Computed values

formula & case & theory & remark & result \\
\hline
Br loss from MoBr$_{2}$* to give MoBr* and Br* on the Si-terminated (10-11) facet of hexagonal-phase MoSi$_{2}$ & - & RPBE//rev-vdW-DF2 & - & activation barrier from the adsorbed reactant 0.32 eV \\
(CH$_{3}$)$_{3}$CNH$_{2}$* → CH$_{3}$C(CH$_{2}$)(CH$_{3}$)NH$_{2}$* + H* on Ir(111) precovered with 7.8 NH/nm² & slab cell with a surface area of 1.03 nm² & r2SCAN+rVV10//rev-vdW-DF2 & the same calculation in rev-vdW-DF2 missed its lab check on clean surfaces' barriers; the layer has a lower arrangement that the search missed; the barrier may be too high, as the path starts above the reactants' lowest state; the layer rearranges into a higher form than its reference, and a lower one may exist & activation barrier from the adsorbed reactant 1.46 eV; energy of the transition state relative to the gas-phase reactant 0.74 eV \\
HCOOH* → CHOH* + O* on Ru(0001) with 2.9 trimethylenemethane units per nm² preadsorbed & 1.02 nm² cell, tmm: trimethylenemethane & optB88-vdW//rev-vdW-DF2 & the same calculation in rev-vdW-DF2 missed its lab check on clean surfaces' barriers; the barrier may be too high, as the path starts above the reactants' lowest state & activation barrier from the adsorbed reactant 1.08 eV; energy of the transition state relative to the gas-phase reactant 0.60 eV; energy of the transition state less that on the clean surface, both relative to the gas 0.83 eV \\
reaction Ti(N(CH3)2)3(Cp)* → Ti(CH3NCH2)(N(CH3)2)2(Cp)* + H* on Si-terminated C54-TiSi2(111) precovered with 3.3 N(CH3)2 per nm² & slab cell with a surface area of 1.82 nm² & rev-vdW-DF2 & this method missed its lab check on clean surfaces' barriers; the surface itself rearranges & activation barrier from the adsorbed reactant 1.43 eV; energy of the transition state relative to the gas-phase reactant 0.74 eV \\